NaAuTe (P21/m) was studied in r²SCAN, where its density equals 6.43 g/cm³, its energy relative to the most stable decomposition products equals 15 meV/atom and its cohesion energy equals 2.87 eV/atom.
Within r²SCAN, tetragonal Pd<sub>2</sub>OBr<sub>2</sub> (I4<sub>1</sub>/amd) is found to have a m<sub>e</sub>* of 1.40 m_e.